Task: estimate the r²SCAN result for LaAu4Ge2 (Cmmm).
Answer: V/N 20.1 A^3/atom